bare Ru(0001), surface Ru atom (bonded to 9 Ru, and to 2 C of the adsorbate; 0.1 Å above the adsorbate-free surface's top heavy atom; one of 2 alike) beside intact adsorbed thiophene, coverage 0.99 per nm² | RPBE ΔSCF on r²SCAN+rVV10 geometries (remark: its lab check passed, but had no case like this; at best metastable, as a reacted form is lower) | ruthenium 3d5/2 electron binding energy below the Fermi level after calibration against a single experimental peak 279.74 eV | ΔBE(Ru 3d5/2) vs. the substrate peak -0.26 eV